Relaxed structures from a DFT study of Mg on In's site at the In core of the 90° Shockley partial in InP (F-43m)

They can include metastable forms and reference structures, such as a clean host or a free molecule. Learned potentials proposed many of the starting structures, and made any amorphous part.

The defect in the dipole's cell (In287MgP288, net moment 1 μB), relaxed in r2SCAN:
576
Lattice="20.4103 -20.5032 0.021 22.9027 20.5032 -0.0398 0 0 16.707" pbc="T T T"
P 16.283 -14.089 0.015
In 18.702 -13.239 0.011
P 11.415 -10.672 0.025
P 18.674 -10.676 0.009
In 21.089 -9.824 0.004
P 21.133 -7.263 0.006
P 28.303 -7.258 -0.002
In 8.949 -6.39 0.017
In 23.542 -6.397 -0.001
In 30.704 -6.421 0.015
P 30.783 -3.859 -0.006
P 37.693 -3.914 -0.002
P 8.859 -3.831 0.013
In 3.98 -2.981 0.009
In 18.918 -2.984 -0.002
P 3.634 -0.431 0.019
In 1.193 0.432 -0.001
In 8.17 0.472 0.043
P 36.888 2.939 0.004
P 22.062 2.993 -0.013
P 15.015 3.117 0.005
In 10.289 3.949 0.007
In 17.392 3.917 0.007
In 39.302 3.852 -0.018
P 24.595 6.422 -0.009
P 31.883 6.354 0.032
P 17.446 6.457 0.007
In 34.307 7.245 -0.003
In 12.665 7.28 -0.008
In 19.838 7.298 -0.003
In 27.019 7.264 -0.005
P 12.652 9.814 -0.012
P 19.842 9.847 0.002
P 27.05 9.826 -0.007
In 15.047 10.649 0.029
In 22.241 10.7 -0.007
In 29.471 10.676 0.004
P 29.438 13.241 -0.015
P 22.189 13.256 -0.009
In 17.394 14.045 -0.006
In 24.594 14.107 -0.017
P 24.473 16.664 -0.028
In 19.643 17.502 -0.024
In 31.875 3.772 0.092
P 15.007 13.193 0.076
In 14.539 0.61 0.221
In 33.191 -3.077 0.258
P 33.937 -0.608 0.868
In 12.076 0.607 1.567
P 35.995 -0.617 1.758
In 12.673 -6.324 2.045
P 12.764 -3.741 1.959
P 30.02 -0.494 1.97
In 25.369 0.447 1.979
In 6.747 3.92 2.05
In 9.059 7.308 2.049
P 22.876 20.066 2.025
P 17.637 -17.505 2.1
In 20.047 -16.65 2.095
P 19.917 -14.095 2.095
P 27.083 -14.043 2.072
In 15.028 -13.272 2.104
In 22.322 -13.243 2.089
P 15.033 -10.688 2.098
P 22.285 -10.685 2.09
P 29.447 -10.66 2.082
In 31.859 -9.883 2.091
In 10.213 -9.777 2.119
In 17.46 -9.826 2.099
In 24.682 -9.817 2.088
P 31.843 -7.351 2.087
P 17.51 -7.256 2.103
P 24.715 -7.263 2.086
P 10.23 -7.189 2.105
In 19.937 -6.404 2.094
In 27.115 -6.416 2.08
P 27.216 -3.859 2.066
P 5.232 -3.821 2.11
P 20.085 -3.841 2.098
In 36.512 -3.127 2.102
In 22.512 -2.966 2.076
In 29.615 -3.035 2.073
In 7.652 -2.925 2.135
In 15.284 -2.932 2.07
P 15.899 -0.439 2.127
P 22.921 -0.424 2.052
In 4.799 0.433 2.128
In 18.274 0.434 2.111
In 40.867 0.448 2.052
P 4.399 2.978 2.075
P 18.512 2.989 2.092
P 25.702 2.993 2.055
P 11.442 3.052 2.056
In 35.546 3.71 2.083
In 28.163 3.818 2.06
In 20.905 3.864 2.086
In 13.803 3.964 2.068
P 35.507 6.312 2.073
P 21.005 6.42 2.087
P 28.24 6.388 2.075
P 13.849 6.492 2.092
In 30.676 7.232 2.123
In 16.255 7.282 2.097
In 23.408 7.284 2.084
P 16.248 9.823 2.112
P 23.437 9.842 2.084
P 30.703 9.815 2.092
In 18.639 10.68 2.094
In 25.848 10.697 2.082
P 18.584 13.23 2.096
P 25.814 13.258 2.076
In 20.972 14.096 2.08
In 28.229 14.12 2.08
P 20.84 16.65 2.068
In 23.228 17.516 2.054
In 34.226 -6.529 2.212
P 7.254 -0.38 2.233
P 33.029 2.881 2.232
P 34.163 -3.996 2.382
In 32.334 0.407 2.596
P 12.352 -0.443 3.904
In 28.812 0.423 4.015
In 37.077 0.419 4.033
P 30.629 -4.069 4.145
In 11.634 -2.905 4.106
P 3.533 -0.453 4.15
P 26.42 -0.438 4.121
P 39.569 -0.433 4.065
P 14.933 2.979 4.134
P 7.882 3.116 4.144
In 39.29 3.835 4.14
In 10.264 3.964 4.141
P 10.259 6.499 4.13
P 24.436 16.647 4.147
In 19.628 17.53 4.144
P 21.23 -17.52 4.188
In 23.624 -16.659 4.185
P 16.276 -14.105 4.188
P 23.505 -14.105 4.181
In 18.696 -13.25 4.183
In 25.893 -13.24 4.178
P 11.42 -10.691 4.197
P 18.673 -10.687 4.182
P 25.848 -10.692 4.177
In 28.242 -9.859 4.174
In 13.833 -9.781 4.182
In 21.087 -9.833 4.179
P 21.131 -7.272 4.178
P 28.24 -7.322 4.172
P 13.86 -7.194 4.166
In 30.655 -6.588 4.18
In 16.308 -6.37 4.19
In 23.536 -6.402 4.172
In 9.028 -6.254 4.194
P 37.689 -3.887 4.214
P 16.426 -3.803 4.202
P 23.669 -3.845 4.164
P 9.066 -3.644 4.193
In 3.935 -2.995 4.184
In 18.894 -2.966 4.185
In 26.077 -2.985 4.151
P 19.345 -0.432 4.242
In 1.127 0.432 4.152
In 14.739 0.409 4.22
In 21.779 0.44 4.177
P 29.35 2.942 4.17
P 22.085 2.99 4.167
P 36.852 2.968 4.156
In 17.321 3.844 4.171
In 24.506 3.856 4.152
P 31.875 6.349 4.233
P 17.411 6.4 4.184
P 24.615 6.418 4.163
In 34.31 7.223 4.169
In 12.657 7.305 4.178
In 19.806 7.263 4.175
In 27.037 7.274 4.163
P 12.643 9.838 4.175
P 19.825 9.818 4.18
P 27.079 9.844 4.164
In 15.052 10.628 4.209
In 22.222 10.683 4.172
In 29.502 10.721 4.174
P 22.17 13.239 4.169
P 29.509 13.304 4.16
In 17.388 14.064 4.19
In 24.572 14.093 4.161
In 8.375 0.602 4.346
In 31.85 3.768 4.315
P 15.023 13.161 4.256
In 32.919 -3.123 4.457
P 32.224 -0.635 5.046
In 10.843 0.6 5.649
P 30.159 -0.645 5.914
In 29.566 -3.137 6.219
In 7.605 -2.932 6.248
P 36.098 -0.477 6.179
P 6.983 -0.443 6.228
In 40.794 0.43 6.171
In 25.339 0.456 6.244
P 11.441 3.042 6.187
In 28.13 3.845 6.238
In 13.827 3.872 6.23
P 13.839 6.423 6.244
In 9.058 7.295 6.226
P 25.799 13.236 6.244
In 28.213 14.093 6.24
P 20.822 16.657 6.237
In 23.21 17.521 6.231
P 22.831 20.07 6.186
P 17.601 -17.516 6.275
In 20.017 -16.663 6.275
P 19.9 -14.104 6.276
P 27.08 -14.061 6.275
In 22.307 -13.253 6.273
In 15.069 -13.23 6.281
P 15.049 -10.658 6.269
P 22.272 -10.694 6.271
P 29.445 -10.669 6.262
In 31.851 -9.867 6.286
In 10.217 -9.786 6.283
In 17.475 -9.818 6.271
In 24.669 -9.83 6.266
P 17.522 -7.255 6.267
P 24.695 -7.277 6.264
P 31.837 -7.334 6.292
P 10.23 -7.197 6.275
In 27.098 -6.45 6.265
In 19.946 -6.406 6.268
In 12.665 -6.312 6.274
P 5.199 -3.856 6.259
P 27.169 -3.898 6.25
P 20.092 -3.847 6.265
P 12.736 -3.725 6.285
In 22.517 -2.976 6.259
In 36.481 -3.018 6.287
In 15.239 -2.92 6.312
P 22.924 -0.435 6.271
In 4.617 0.422 6.267
In 18.118 0.437 6.322
P 4.382 2.98 6.256
P 18.485 2.98 6.262
P 25.684 3 6.252
In 20.893 3.846 6.252
In 35.636 3.826 6.289
In 6.747 3.895 6.257
P 20.999 6.405 6.259
P 28.232 6.407 6.259
P 35.556 6.394 6.26
In 16.233 7.261 6.272
In 23.405 7.267 6.25
In 30.666 7.253 6.304
P 16.239 9.806 6.297
P 23.431 9.826 6.256
P 30.7 9.828 6.269
In 18.63 10.668 6.268
In 25.843 10.676 6.252
P 18.58 13.217 6.274
In 20.961 14.101 6.253
In 34.229 -6.516 6.356
P 15.657 -0.383 6.444
P 33.208 2.943 6.401
P 34.17 -3.984 6.459
In 33.75 0.444 6.786
P 10.546 -0.441 8.012
In 29.13 0.424 8.165
P 13.882 -7.222 8.348
P 30.729 -3.901 8.344
P 8.85 -3.834 8.343
P 23.683 -3.838 8.349
In 26.092 -2.96 8.337
In 11.258 -2.906 8.265
P 26.628 -0.434 8.251
P 39.73 -0.443 8.31
In 1.09 0.425 8.339
In 8.149 0.404 8.297
In 21.738 0.441 8.344
In 37.307 0.373 8.276
P 7.933 2.98 8.312
P 22.061 2.988 8.348
P 29.395 2.968 8.3
P 15.001 3.105 8.343
In 39.285 3.841 8.341
In 10.275 3.924 8.256
In 24.484 3.86 8.339
P 24.595 6.415 8.346
P 10.253 6.461 8.304
In 12.655 7.268 8.324
In 19.831 7.29 8.348
In 27.019 7.256 8.35
P 12.647 9.804 8.337
P 27.05 9.817 8.346
In 22.232 10.693 8.343
P 22.175 13.248 8.339
P 29.436 13.232 8.336
In 24.578 14.096 8.331
P 24.445 16.651 8.314
In 19.62 17.508 8.333
P 21.224 -17.522 8.363
In 23.621 -16.663 8.368
P 16.28 -14.098 8.372
P 23.511 -14.105 8.36
In 18.697 -13.244 8.369
In 25.892 -13.21 8.354
P 11.417 -10.68 8.379
P 18.671 -10.68 8.365
P 25.865 -10.663 8.354
In 13.837 -9.8 8.365
In 21.085 -9.827 8.361
In 28.267 -9.83 8.354
P 21.13 -7.265 8.361
P 28.282 -7.282 8.354
In 30.68 -6.45 8.37
In 8.947 -6.389 8.36
In 16.326 -6.399 8.362
In 23.539 -6.399 8.356
P 37.668 -3.894 8.37
P 16.468 -3.841 8.363
In 3.951 -2.997 8.351
In 18.917 -2.987 8.361
P 3.504 -0.461 8.366
P 19.322 -0.448 8.379
P 36.877 2.93 8.358
In 17.379 3.907 8.351
P 17.439 6.448 8.359
P 31.884 6.351 8.389
In 34.312 7.235 8.356
P 19.835 9.838 8.356
In 15.041 10.649 8.382
In 29.47 10.669 8.359
P 14.997 13.191 8.434
In 17.376 14.065 8.356
In 31.88 3.768 8.452
In 33.11 -3.059 8.583
In 14.544 0.597 8.568
P 33.82 -0.646 9.115
In 12.011 0.664 9.756
P 35.968 -0.531 10.243
P 12.719 -3.686 10.317
In 25.38 0.442 10.339
P 11.441 3.091 10.342
P 27.09 -14.072 10.425
In 22.32 -13.248 10.449
P 22.283 -10.689 10.446
P 29.452 -10.684 10.437
In 31.859 -9.885 10.44
In 24.679 -9.822 10.444
P 31.846 -7.353 10.439
P 24.711 -7.269 10.441
In 27.111 -6.423 10.438
In 12.656 -6.283 10.401
P 27.208 -3.868 10.426
In 7.612 -2.962 10.445
In 22.515 -2.969 10.435
In 29.605 -3.041 10.431
In 15.255 -2.946 10.429
P 29.997 -0.5 10.353
P 7.172 -0.447 10.441
P 22.93 -0.428 10.416
In 4.745 0.403 10.414
In 40.87 0.437 10.417
P 4.417 2.963 10.42
P 18.488 2.982 10.446
P 25.705 2.989 10.413
In 28.167 3.813 10.416
In 6.784 3.884 10.399
In 20.889 3.854 10.44
In 13.804 3.983 10.395
P 35.509 6.301 10.432
P 20.995 6.41 10.439
P 28.242 6.383 10.431
P 13.846 6.505 10.434
In 9.069 7.279 10.399
In 16.254 7.287 10.446
In 23.399 7.275 10.435
P 23.428 9.833 10.434
P 30.704 9.81 10.448
In 18.636 10.684 10.445
In 25.839 10.684 10.432
P 18.58 13.232 10.445
P 25.797 13.243 10.423
In 20.968 14.095 10.43
In 28.212 14.097 10.425
P 20.838 16.646 10.414
In 23.223 17.511 10.405
P 22.876 20.06 10.407
P 17.629 -17.513 10.458
In 20.036 -16.656 10.457
P 19.916 -14.099 10.452
In 15.026 -13.276 10.462
P 15.033 -10.691 10.454
In 10.214 -9.778 10.469
In 17.459 -9.829 10.455
P 17.511 -7.26 10.461
P 10.226 -7.188 10.451
In 19.938 -6.408 10.451
P 5.198 -3.851 10.451
P 20.089 -3.846 10.457
In 36.503 -3.022 10.467
P 15.821 -0.444 10.527
In 18.218 0.43 10.492
In 35.563 3.69 10.457
In 30.68 7.226 10.482
P 16.246 9.827 10.465
In 34.221 -6.494 10.564
P 33.04 2.863 10.586
P 34.16 -3.964 10.703
In 32.338 0.38 10.909
P 12.021 -0.337 12.279
In 37.216 0.415 12.342
In 28.811 0.427 12.39
In 10.297 3.929 12.444
P 21.246 -17.523 12.541
In 23.647 -16.673 12.533
P 16.286 -14.1 12.543
P 23.516 -14.116 12.534
In 18.702 -13.247 12.538
In 25.903 -13.247 12.523
P 11.418 -10.688 12.55
P 18.678 -10.685 12.537
P 25.855 -10.697 12.529
In 28.251 -9.866 12.524
In 13.829 -9.774 12.53
In 21.09 -9.832 12.534
P 21.135 -7.273 12.533
P 28.246 -7.327 12.526
P 13.854 -7.183 12.509
In 30.659 -6.582 12.53
In 16.306 -6.372 12.545
In 23.539 -6.403 12.527
In 9.015 -6.272 12.539
P 30.64 -4.064 12.501
P 37.706 -3.875 12.544
P 23.675 -3.847 12.522
P 9.023 -3.668 12.526
In 3.942 -2.996 12.533
In 18.889 -2.971 12.538
In 26.082 -2.986 12.513
In 11.559 -2.883 12.469
P 3.591 -0.447 12.523
P 26.423 -0.44 12.485
P 39.691 -0.434 12.489
In 1.174 0.43 12.516
In 21.767 0.438 12.529
Mg 7.974 0.624 12.488
P 29.355 2.944 12.53
P 14.891 2.992 12.485
P 22.076 2.987 12.519
P 36.876 2.967 12.533
P 7.941 3.077 12.5
In 17.302 3.838 12.524
In 39.297 3.84 12.503
In 24.5 3.854 12.503
P 17.401 6.396 12.535
P 24.61 6.416 12.515
P 10.273 6.469 12.49
In 34.311 7.224 12.52
In 12.66 7.312 12.523
In 19.8 7.258 12.526
In 27.032 7.272 12.514
P 12.644 9.844 12.528
P 19.823 9.813 12.528
P 27.073 9.841 12.516
In 22.221 10.681 12.523
In 29.496 10.714 12.526
P 22.172 13.237 12.518
P 29.496 13.296 12.509
In 17.391 14.079 12.536
In 24.574 14.092 12.511
P 24.443 16.647 12.498
In 19.656 17.532 12.504
P 16.419 -3.805 12.554
P 19.328 -0.435 12.598
In 14.568 0.434 12.553
P 31.881 6.336 12.591
In 15.052 10.642 12.559
P 15.024 13.177 12.603
In 31.863 3.748 12.668
In 32.935 -3.113 12.791
P 32.259 -0.626 13.427
P 30.185 -0.63 14.278
P 36.176 -0.475 14.491
In 11.372 0.651 14.492
P 17.625 -17.511 14.635
In 20.038 -16.658 14.629
P 19.913 -14.1 14.629
P 27.094 -14.056 14.625
In 22.319 -13.251 14.622
In 15.072 -13.226 14.628
P 15.05 -10.655 14.615
P 22.28 -10.692 14.624
P 29.456 -10.671 14.615
In 31.858 -9.857 14.641
In 10.214 -9.782 14.636
In 17.476 -9.818 14.623
In 24.676 -9.825 14.614
P 17.524 -7.256 14.617
P 24.705 -7.272 14.617
P 31.848 -7.322 14.644
P 10.223 -7.192 14.629
In 19.948 -6.407 14.619
In 27.108 -6.443 14.615
In 12.66 -6.314 14.618
P 20.094 -3.85 14.614
P 27.192 -3.891 14.609
P 5.215 -3.841 14.615
P 12.725 -3.717 14.616
In 29.59 -3.12 14.575
In 22.517 -2.977 14.611
In 36.517 -3.02 14.621
In 7.63 -2.942 14.613
P 7.214 -0.415 14.597
P 22.924 -0.437 14.614
In 4.775 0.413 14.608
In 40.903 0.443 14.553
In 25.332 0.462 14.594
P 4.426 2.97 14.601
P 18.471 2.981 14.613
P 25.682 3.004 14.602
P 11.449 3.144 14.589
In 20.883 3.846 14.602
In 35.655 3.843 14.636
In 6.786 3.903 14.589
In 13.878 3.926 14.608
In 28.128 3.854 14.587
P 20.995 6.407 14.611
P 28.229 6.413 14.611
P 35.557 6.406 14.616
P 13.844 6.462 14.604
In 9.073 7.289 14.58
In 16.247 7.277 14.627
In 23.402 7.27 14.602
P 16.245 9.819 14.646
P 23.432 9.83 14.608
P 30.698 9.829 14.621
In 18.639 10.671 14.617
In 25.845 10.683 14.604
P 18.592 13.219 14.614
P 25.806 13.245 14.598
In 20.976 14.098 14.608
In 28.221 14.104 14.593
P 20.85 16.652 14.595
In 23.237 17.52 14.591
P 22.923 20.072 14.574
In 34.24 -6.503 14.707
In 15.232 -2.913 14.658
In 18.07 0.44 14.657
In 30.666 7.253 14.652
P 34.195 -3.962 14.804
P 15.582 -0.361 14.755
P 33.231 2.934 14.769
In 33.874 0.451 15.121
In 29.115 0.435 16.509
In 37.37 0.401 16.544
In 11.292 -2.989 16.645
P 10.551 -0.497 16.561
P 26.62 -0.429 16.601
P 21.248 -17.52 16.715
In 23.643 -16.661 16.704
P 23.522 -14.101 16.709
In 25.898 -13.194 16.699
P 25.875 -10.647 16.703
In 13.839 -9.806 16.71
In 28.278 -9.81 16.699
P 13.887 -7.231 16.685
In 16.327 -6.397 16.707
P 16.471 -3.838 16.7
P 23.685 -3.836 16.7
In 26.094 -2.957 16.686
P 19.326 -0.445 16.689
P 39.766 -0.446 16.653
In 21.738 0.446 16.677
P 7.939 3.026 16.688
P 29.39 2.976 16.651
In 24.484 3.867 16.688
P 10.26 6.48 16.675
